Calculated properties

Formula; Symmetry; Method; Bulk modulus [GPa]
Ti₂SiAsTe₂; P4̄m2, no. 115; HSE06+D3(BJ); 75